WSTe in R3m by PBEsol on HSE06 bands + SOC => hole mobility perpendicular to the c axis at 300 K 207.4 cm²/(V s), 300 K hole mobility along the crystallographic c axis 88.98 cm²/(V s), mean mobility of holes parallel to the strained plane at 300 K 207.4 cm²/(V s), mobility of holes along the normal to the strained plane at T = 300 K 88.98 cm²/(V s)
Pb2GeSn in P3m1, -0.8% biaxial strain in the (0001) plane by HSE06 => N(E) within ~0.2 eV of E_F 0.111 states/eV per atom, E(ε) − E(0) 1.232 meV atom⁻¹, mean in-plane normal stress in the tension-positive convention -0.705 GPa
MgZnSe2 in R3m by DSH => theoretical E_gap 3.34 eV
Cd5OSe4 in I-4m2 by LDA => direction-averaged hole mass m_h (harmonic mean) 0.110 m0, VRH shear modulus G 14.44 GPa, aggregate Young's modulus Y (VRH) 40.49 GPa, elastic stiffness constant C11 102.7 GPa, elastic stiffness constant C12 56.72 GPa
WPtCd in P4/nmm, (001)-plane biaxial strain: -3% by PBEsol => theoretical E_gap 0.00 eV
Li3ClI2 in Imm2, (001)-plane biaxial strain: +0.75% by PBEsol => E(ε) − E(0) 0.130 meV atom⁻¹, mean in-plane normal stress in the tension-positive convention 0.101 GPa
TaMo4VC3 in P3m1 by r2SCAN => N(E) within ~0.2 eV of E_F 0.382 states/eV per atom
Ni4N in Pm-3m, +2.4% biaxial strain in the (001) plane by CHGNet 0.3.0 (machine-learned potential) => E(ε) − E(0) 9.673 meV atom⁻¹, mean in-plane normal stress in the tension-positive convention 6.691 GPa
Ba2La2O2Se3 in C2/m by HSE06 => VRH shear modulus G 21.19 GPa, aggregate Young's modulus Y (VRH) 54.44 GPa, ω_max(Γ) of the simulation cell 529.9 cm-1, isotropic Poisson ratio (VRH) 0.284, longitudinal sound velocity v_l (polycrystalline) 3.603 km/s, isotropic aggregate V_S 1.978 km/s
Li3Ga in Fm-3m by SevenNet-l3i5 (machine-learned potential) => formation energy from the elements -0.22 eV per atom
CuAgGe4P6 in Cm by MACE-MPA-0 (machine-learned potential) => mean atomic volume 20.0 Å³/atom
TaVAl2 in P4/mmm by PBEsol => N(E) within ~0.2 eV of E_F 0.572 states/eV per atom, mean magnitude of the group velocity on the Fermi surface 3.347 10⁵ m/s, elastic stiffness constant C11 341.8 GPa, elastic stiffness constant C12 32.39 GPa, elastic stiffness constant C13 112.6 GPa, elastic stiffness constant C33 226.9 GPa